Computed values

Calculations on CsCuMoTe4 in I-4, tetragonal (temperature: 300) with HSE06 yield a lattice thermal conductivity along c at 300 K by the Boltzmann equation in HSE06 of 1.01 W/(m K).